First-principles data

According to optB88-vdW, La4Sc4Ge4CN [Cmmm] (remark: doubtful: it includes the strain energy of another functional's geometry) has a ΔE_mix vs. I4/mmm La2Sc2Ge2N and I4/mmm La2Sc2Ge2C of -3.541 meV per atom.